Calculated properties

Task: estimate the rVV10 result for an isolated sheet of TaMo4S10 in Cm (2-layer slab).
Answer: cleavage energy 0.51 J/m2

Q: What does rVV10 give for an isolated sheet of Sb2SSeI2 in Pm (1L)?
A: The cleavage energy is 0.28 J/m2.

Q: What does r²SCAN+D3(BJ) give for an isolated sheet of Sn3TeSe8 in R-3m (1L)?
A: The cleavage energy is 0.29 J/m2.

Q: What does rVV10 give for a sheet of MgSnGe2O6 in R3 (3 layers) (remark: doubtful: this method may have relaxed the cell to another structure than the given one)?
A: The cleavage energy is 0.52 J/m2.

Task: estimate the rVV10 result for a sheet of ScTl5S4 in C2/m (1 layer).
Answer: cleavage energy 0.50 J/m2

Q: What does r²SCAN+D3(BJ) give for an isolated sheet of HgBr2 in P-3m1 (2-layer slab)?
A: The cleavage energy is 0.21 J/m2.

Q: What does r²SCAN+D3(BJ) give for an isolated sheet of PtTeSe4 in P-1 (2-layer slab)?
A: The cleavage energy is 0.40 J/m2.

Q: What does rVV10 give for a sheet of ZrP2O6F2 in P-3m1 (3 layers)?
A: The cleavage energy is 0.30 J/m2.